## bixbyite In2O3 in Ia-3, cubic, F_O–N_O, charge +1, spin 1/2, about C1 symmetry, nucleus: In with 5 O at 2.17 to 2.21 Å and 1 N at 2.21 Å, 2.21 Å from the atom with the most spin
PBEsol on HSE06 geometries results
NQCC of ¹¹⁵In: 160 MHz
net spin within the atom's Voronoi cell: -0.002 electrons

## InGaZnO4 in P2/m, monoclinic, Sb_Ga center, Ga and Zn ordered in rows, charge +1, spin 1/2, about Cs symmetry, nucleus: In with 6 O at 2.15 to 2.27 Å, 3.78 Å from the atom with the most spin
r2SCAN on HSE06 geometries results
remark: this charge is never the stable one
NQCC of ¹¹⁵In: 200 MHz
net spin within the atom's Voronoi cell: 0.004 electrons